{"compound": "tetragonal ordered Sn0.5Ge0.5N", "space_group": "I-42d, No. 122", "method": "WC", "remark": "doubtful: it includes the strain energy of another functional's geometry", "formation enthalpy [eV/atom]": 0.27}
{"compound": "SnGeTe4", "space_group": "P-42c", "method": "PBEsol", "formation enthalpy [eV/atom]": 0.00}
{"compound": "trigonal Zn2Ga2Sn", "space_group": "P-3m1, No. 164", "method": "LDA", "formation enthalpy [eV/atom]": 0.09}
{"compound": "cubic LaAl", "space_group": "Pm-3m, No. 221", "method": "HSE06", "formation enthalpy [eV/atom]": -0.45}
{"compound": "orthorhombic Na2PdClBr3", "space_group": "Amm2, No. 38", "method": "vdW-DF3-opt1", "formation enthalpy [eV/atom]": -1.28}
{"compound": "hexagonal SrAl2Bi2", "space_group": "P63/mmc, No. 194", "method": "PBEsol+D3", "formation enthalpy [eV/atom]": -0.28}
{"compound": "tetragonal Hf4PtAg", "space_group": "P4/mmm, No. 123", "method": "PBEsol", "formation enthalpy [eV/atom]": -0.43}
{"compound": "Bi3InSe3Te3", "space_group": "R3m", "method": "rVV10", "formation enthalpy [eV/atom]": -0.30}
{"compound": "tetragonal ordered MgSn0.5Si0.5As2", "space_group": "I-4, No. 82", "method": "PET-OMAD-S (machine-learned potential)", "formation enthalpy [eV/atom]": -0.27}
{"compound": "tetragonal TiAu4", "space_group": "I4/m, No. 87", "method": "r2SCAN", "formation enthalpy [eV/atom]": -0.31}
{"compound": "trigonal ordered K0.5Li2.5Bi", "space_group": "P3m1, No. 156", "method": "PBEsol+D3(BJ)", "formation enthalpy [eV/atom]": -0.51}
{"compound": "hexagonal MgCdZnSe3", "space_group": "P63mc, No. 186", "method": "r²SCAN-L", "remark": "doubtful: it includes the strain energy of another functional's geometry", "formation enthalpy [eV/atom]": -0.94}
{"compound": "rhombohedral Cs2K2ZnBi2", "space_group": "R-3m, No. 166", "method": "r2SCAN", "formation enthalpy [eV/atom]": -0.49}
{"compound": "orthorhombic Mo2Ru2CoIrSi6", "space_group": "Fmm2, No. 42", "method": "PET-OMat-S (machine-learned potential)", "formation enthalpy [eV/atom]": -0.30}
{"compound": "tetragonal BaAg2Sn2", "space_group": "I4/mmm, No. 139", "method": "PBEsol", "formation enthalpy [eV/atom]": -0.45}
{"compound": "Gd2Ni2Sn", "space_group": "Immm", "method": "HSE06", "remark": "doubtful: it includes the strain energy of another functional's geometry", "formation enthalpy [eV/atom]": -0.57}
{"compound": "cubic LiAsF6", "space_group": "Fm-3m, No. 225", "method": "RPA@r²SCAN", "formation enthalpy [eV/atom]": -2.55}
{"compound": "triclinic SrCuAgGeS3Se", "space_group": "P1, No. 1", "method": "AM05", "remark": "doubtful: it includes the strain energy of another functional's geometry", "formation enthalpy [eV/atom]": -0.68}
{"compound": "Sc2VPO8", "space_group": "I-4m2", "method": "r2SCAN", "formation enthalpy [eV/atom]": -3.19}
{"compound": "ZrGa2", "space_group": "P6/mmm", "method": "LDA", "formation enthalpy [eV/atom]": -0.58}
{"compound": "FeNi5", "space_group": "P-62m", "method": "PBEsol", "formation enthalpy [eV/atom]": -0.04}
{"compound": "tetragonal BaLa2Ag", "space_group": "P4mm, No. 99", "method": "r²SCAN+SOC", "formation enthalpy [eV/atom]": -0.08}
{"compound": "monoclinic ordered Hg0.5Zn0.5Se0.25S0.75", "space_group": "C2, No. 5", "method": "MS-B86bl", "remark": "doubtful: it includes the strain energy of another functional's geometry", "formation enthalpy [eV/atom]": -0.38}
{"compound": "rhombohedral YAlCO", "space_group": "R-3m, No. 166", "method": "SevenNet-l3i5+D3(BJ) (machine-learned potential)", "formation enthalpy [eV/atom]": -1.73}
{"compound": "BaAg2HfS4", "space_group": "I222", "method": "PBEsol", "formation enthalpy [eV/atom]": -1.15}
{"compound": "triclinic ordered LiCaBr2.5Cl0.5", "space_group": "P1, No. 1", "method": "SevenNet-0 (machine-learned potential)", "formation enthalpy [eV/atom]": -1.99}
{"compound": "L12 PtPd3", "method": "RPA@r²SCAN", "formation enthalpy [eV/atom]": -0.03}
{"compound": "HfAu", "space_group": "Pmma", "method": "PET-OMat-S (machine-learned potential)", "formation enthalpy [eV/atom]": -0.46}
{"compound": "SrAgAuAl3", "space_group": "P63/mmc", "method": "PET-OMAD-S (machine-learned potential)", "formation enthalpy [eV/atom]": -0.41}
{"compound": "MgCdTe2", "space_group": "Pm", "method": "PET-MAD-S 1.6 (machine-learned potential)", "formation enthalpy [eV/atom]": -0.76}
{"compound": "trigonal FeMoAl", "space_group": "P-3m1, No. 164", "method": "LDA", "remark": "not the ground state; doubtful: it includes the strain energy of another functional's geometry", "formation enthalpy [eV/atom]": -0.06}
{"compound": "monoclinic Cs2KInCl4", "space_group": "P2/m, No. 10", "method": "LDA", "formation enthalpy [eV/atom]": -1.80}